Simulation summary

GeSi₃ (P-4m2, no. 115), Cu interstitial, atomically ordered alloy
functional: r2SCAN with HSE06 band edges
remark: a lower state may be missing; this method missed its lab check
highest stable charge: 1 e
lowest stable charge: 0.00 e